Computed values

Calculations on a neutral Cu vacancy (site 4 of 4) in AgCu7O4 [C2/m] (36-atom cell, from the pure elements) with DFT (LDA) (remark: doubtful: it includes the strain energy of another functional's geometry) yield a ΔE$_{f}$ of 1.14 eV.
With DFT-PBEsol, we obtain for a neutral Ge vacancy (V$_\text{Ge}$) (site 3 of 3) in Si$_{2}$CGe [Pm, monoclinic] (24-atom host supercell, chemical potentials taken from the elemental phases) a ΔE$_{f}$ of 1.03 eV.
Calculations on a neutral Si-on-Sn antisite (Si$_\text{Sn}$) (site 1 of 2) in SnSi$_{2}$Ge$_{3}$ [P3m1, trigonal] (36-atom host supercell, chemical potentials taken from the elemental phases) with SevenNet-l3i5 (machine-learned potential) yield a ΔE$_{f}$ of -0.07 eV.
With DFT (LDA), we obtain for a neutral Ge-on-Sb antisite (Ge$_\text{Sb}$) (site 2 of 2) in GeSb$_{2}$S$_{4}$ [R3m, rhombohedral] (28-atom host supercell, chemical potentials taken from the elemental phases) a ΔE$_{f}$ of -0.29 eV.
With DFT-PBEsol, we obtain for a neutral aluminum vacancy defect (v_Al) (site 1 of 2) in indium gallium aluminum oxide InGaAl2O6 [R3, no. 146] (40 atoms per supercell, pure elements as reference) a ΔE$_{f}$ of 12.12 eV.
With PET-OMat-S (machine-learned potential), we obtain for a neutral Si-on-C antisite (Si$_\text{C}$) (next to 3 Si and 1 W) in WSiC$_{2}$ [P6$_{3}$mc, hexagonal] (32-atom host supercell, chemical potentials taken from the elemental phases) a ΔE$_{f}$ of 2.38 eV.
With DFT-PBEsol, we obtain for a neutral B vacancy (V$_\text{B}$) (next to 4 P) in B$_{3}$P$_{2}$As [I$\bar{4}$m2, tetragonal] (30-atom host supercell, chemical potentials taken from the elemental phases) (remark: doubtful) a ΔE$_{f}$ of 3.75 eV.
Calculations on a neutral Si vacancy (V$_\text{Si}$) in 2H-SiC [P6$_{3}$mc, hexagonal] (36-atom simulation cell, C-rich chemical potentials) with DFT (LDA) (remark: doubtful: it includes the strain energy of another functional's geometry) yield a ΔE$_{f}$ of 7.62 eV.
Calculations on neutral interstitial Ga (Ga$_\text{i}$) in zinc-blende GaSb (32-atom simulation cell, Sb-rich chemical potentials) with PBE+D3(BJ) (remark: doubtful: it includes the strain energy of another functional's geometry) yield a ΔE$_{f}$ of 1.33 eV.
Calculations on the neutral W vacancy (V_{W}) in NbWTe4 [P-6m2, No. 187] (24 atoms per supercell, pure elements as reference) with DFT (LDA) (remark: doubtful: it includes the strain energy of another functional's geometry) yield a ΔE$_{f}$ of 2.23 eV.
With MACE-MPA-0 (machine-learned potential), we obtain for a neutral N vacancy (V$_\text{N}$) (site 5 of 6) in Sc$_{2}$InAl$_{3}$N$_{6}$ [Amm2, orthorhombic] (24-atom host supercell, chemical potentials taken from the elemental phases) a ΔE$_{f}$ of 2.34 eV.
Calculations on a neutral N vacancy (V$_\text{N}$) (site 1 of 6) in InGaN$_{2}$ [P3m1, trigonal] (36-atom host supercell, chemical potentials taken from the elemental phases) with DFT (LDA) (remark: doubtful: it includes the strain energy of another functional's geometry) yield a ΔE$_{f}$ of 1.76 eV.
With MACE-MPA-0 (machine-learned potential), we obtain for a neutral Cs vacancy in Cs2LiIrC6N6 [Fm-3m] (32-atom cell, from the pure elements) a ΔE$_{f}$ of 3.55 eV.
With DFT (LDA), we obtain for neutral interstitial Si (Si$_\text{i}$) in Si$_{3}$CSn$_{2}$ [P3m1, trigonal] (24-atom host supercell, chemical potentials taken from the elemental phases) (remark: doubtful: it includes the strain energy of another functional's geometry) a ΔE$_{f}$ of 2.88 eV.
Calculations on a neutral O vacancy (V$_\text{O}$) (site 2 of 3) in θ-Al$_{2}$O$_{3}$ (30-atom simulation cell, O-rich chemical potentials) with DFT-PBE (remark: doubtful: it includes the strain energy of another functional's geometry) yield a ΔE$_{f}$ of 6.58 eV.
Calculations on a neutral Cu interstitial in Ba2ZrTiO6 [Cm] (30-atom cell, from the pure elements) with MACE-MPA-0 (machine-learned potential) yield a ΔE$_{f}$ of 3.98 eV.
With PBE+D3(BJ), we obtain for a neutral Te vacancy in tetradymite-type Sb2SeTe2 [R-3m] (35-atom cell, from the pure elements) a ΔE$_{f}$ of 1.70 eV.
Calculations on a neutral Al-on-As antisite (Al$_\text{As}$) (site 1 of 3) in Al$_{2}$Ga$_{2}$PAs$_{3}$ [Pm, monoclinic] (32-atom host supercell, chemical potentials taken from the elemental phases) with DFT-PBEsol (remark: doubtful) yield a ΔE$_{f}$ of 2.98 eV.
With DFT-PBE, we obtain for a neutral Cu vacancy in Hf2CoCu [P4/mmm] (32-atom cell, from the pure elements) (remark: doubtful: it includes the strain energy of another functional's geometry) a ΔE$_{f}$ of 0.70 eV.
With PET-MAD-S 1.6 (machine-learned potential), we obtain for a neutral Al-on-Ru antisite (Al$_\text{Ru}$) in B2 RuAl (32-atom simulation cell, Ru-rich chemical potentials) a ΔE$_{f}$ of 1.49 eV.
With DFT-r2SCAN, we obtain for a neutral Se-on-S antisite (Se$_\text{S}$) in Zn$_{4}$SeS$_{3}$ [P$\bar{4}$3m, cubic] (32-atom host supercell, chemical potentials taken from the elemental phases) a ΔE$_{f}$ of 0.33 eV.
With DFT-PBE, we obtain for a neutral O interstitial defect (O$_\text{i}$) in Fe$_{3}$Ni$_{2}$ [C2/m, monoclinic] (30-atom simulation cell, Ni-rich chemical potentials) a ΔE$_{f}$ of -0.55 eV.
Calculations on a neutral P vacancy (V$_\text{P}$) in Mg$_{2}$PCl [P3m1, trigonal] (36-atom host supercell, chemical potentials taken from the elemental phases) with DFT-PBE yield a ΔE$_{f}$ of 3.54 eV.
With DFT (LDA), we obtain for neutral interstitial Ge (Ge$_\text{i}$) in SnGe$_{3}$ [P3m1, trigonal] (36-atom simulation cell, Sn-rich chemical potentials) (remark: doubtful: it includes the strain energy of another functional's geometry) a ΔE$_{f}$ of 2.06 eV.
Calculations on a neutral Mg vacancy (V$_\text{Mg}$) (site 2 of 2) in Mg$_{4}$CdZnO$_{6}$ [P2/m, monoclinic] (24-atom host supercell, chemical potentials taken from the elemental phases) with DFT (LDA) (remark: doubtful: it includes the strain energy of another functional's geometry) yield a ΔE$_{f}$ of 7.95 eV.
Calculations on a neutral Ag vacancy in chalcopyrite AgInS2 [I-42d] (32-atom cell, from the pure elements) with DFT-PBEsol yield a ΔE$_{f}$ of 1.08 eV.
With DFT-PBEsol, we obtain for a neutral F interstitial in K2TiF6 [P-3m1] (27-atom cell, from the pure elements) a ΔE$_{f}$ of 0.91 eV.
With SevenNet-0 (machine-learned potential), we obtain for neutral interstitial Pt (Pt$_\text{i}$) in Pt$_{2}$S$_{3}$Te [P3m1, trigonal] (24-atom host supercell, chemical potentials taken from the elemental phases) (remark: doubtful: it includes the strain energy of another functional's geometry) a ΔE$_{f}$ of 1.61 eV.
Calculations on a neutral B vacancy in MgAlB4 [Immm] (24-atom cell, from the pure elements) with DFT-r2SCAN yield a ΔE$_{f}$ of 2.62 eV.
With DFT-PBEsol, we obtain for a neutral Te vacancy (V$_\text{Te}$) (site 5 of 5) in CsGaTe$_{2}$ [C2/c, monoclinic] (32-atom host supercell, chemical potentials taken from the elemental phases) a ΔE$_{f}$ of 2.20 eV.
With r2SCAN+rVV10, we obtain for a neutral O vacancy (V$_\text{O}$) (site 4 of 4) in SrSc$_{2}$ZrO$_{6}$ [Pmc2$_{1}$, orthorhombic] (40-atom host supercell, chemical potentials taken from the elemental phases) (remark: doubtful: it includes the strain energy of another functional's geometry) a ΔE$_{f}$ of 6.46 eV.
With DFT-PBEsol, we obtain for neutral interstitial Sb (Sb$_\text{i}$) in rock-salt YSb (32-atom simulation cell, Y-rich chemical potentials) a ΔE$_{f}$ of 6.26 eV.